Calculated properties

Compound & Case & Theory & Remark & Binding energy of occupied level 11 (counted from the highest, with levels of like energy grouped) [eV] & Binding energy of occupied level 12 (counted from the highest, with levels of like energy grouped) [eV] & Binding energy of occupied level 13 (counted from the highest, with levels of like energy grouped) [eV] & Binding energy of occupied level 14 (counted from the highest, with levels of like energy grouped) [eV] \\
\hline
gaseous GeMe2(NH2)2 & name: diaminodimethylgermane & G0W0@ωB97X-D3(BJ)//ωB97X-D3(BJ) & not checked against measurements & 22.2 & 22.7 & 25.9 & 26.4 \\
gaseous BF3(NCMe) & name: (acetonitrile)trifluoroboron & G0W0@ωB97X-D3(BJ)//ωB97X-D3(BJ) & not checked against measurements & 26.4 & 30.7 & 36.3 & 37.4 \\